Calculated properties

α-quartz SiO2(0001) slab at a geminal hydroxyl coverage of 9.7 OH/nm², etch step (*O)2SiF2 + PF3(g) → (*O)SiF3 + *OPF2 (PF3 breaking the Si-O back bond), 1.44 nm² surface cell; transition-state theory on HSE06-D3(BJ)//r2SCAN+rVV10 with a ωB97M-V cluster correction (remark: r2SCAN+rVV10 missed its lab check on barriers); log10 of the rate of crossing the barrier in s⁻¹ (from the gas at 1 Torr, per free site, 25 °C) -51.0; log10 of the rate of crossing the barrier in s⁻¹ (from the gas at 1 Torr, per free site, 250 °C) -28.9; log10 of the rate of crossing the barrier in s⁻¹ (from the gas at 1 Torr, per free site, 600 °C) -17.0; log10 of the rate constant of crossing the barrier in s⁻¹ (from the adsorbed state, 25 °C) -43.6; log10 of the rate constant of crossing the barrier in s⁻¹ (from the adsorbed state, 250 °C) -20.3
Si(100)-(2×1):H with one H on each dimer atom, etch step (*Si)2(*SiH)SiH + H2(g) → (*Si)(*SiH)SiH2 + *SiH (H2 breaking the Si-Si back bond), 1.18 nm² surface cell; transition-state theory on ωB97M-V//r2SCAN+rVV10 (remark: r2SCAN+rVV10 missed its lab check on barriers); log10 of the rate of crossing the barrier in s⁻¹ (from the gas at 1 Torr, per free site, 25 °C) -43.2; log10 of the rate of crossing the barrier in s⁻¹ (from the gas at 1 Torr, per free site, 250 °C) -22.9; log10 of the rate of crossing the barrier in s⁻¹ (from the gas at 1 Torr, per free site, 600 °C) -12.1